First-principles data

Calculations on hydrogen interstitial defect in a-In-W-O, In/W = 14/1 (156-atom supercell, sample 2) with r²SCAN + transition-state theory (remark: a learned potential made the glass; not checked against measurements) yield a D_H/D_D at 100 °C of 1.6, a D_H/D_D at 200 °C of 1.5, a D_H/D_D at 300 °C of 1.5 and a D_H/D_D at 400 °C of 1.4.
With r²SCAN + transition-state theory, we obtain for hydrogen interstitial (H_i) in a-In-Sn-Zn-O with In:Sn:Zn = 4:1:1 (150-atom supercell, sample 2) (remark: a learned potential made the glass; not checked against measurements) a D_H/D_D at 100 °C of 1.6, a D_H/D_D at 200 °C of 1.6, a D_H/D_D at 300 °C of 1.6 and a D_H/D_D at 400 °C of 1.5.
Calculations on interstitial hydrogen in low-density amorphous InGaZnO4 (4.75 g/cm³) (168-atom supercell, sample 2) with r²SCAN + transition-state theory (remark: a learned potential made the glass; not checked against measurements) yield a D_H/D_D at 100 °C of 3.6 and a D_H/D_D at 200 °C of 2.8.
Calculations on hydrogen interstitial (H_i) in a-In-Ga-Zn-O with In:Ga:Zn = 2:2:1 (168-atom supercell, sample 7) with r²SCAN + transition-state theory (remark: a learned potential made the glass; not checked against measurements) yield a D_H/D_D at 100 °C of 1.6, a D_H/D_D at 200 °C of 1.5, a D_H/D_D at 300 °C of 1.5 and a D_H/D_D at 400 °C of 1.4.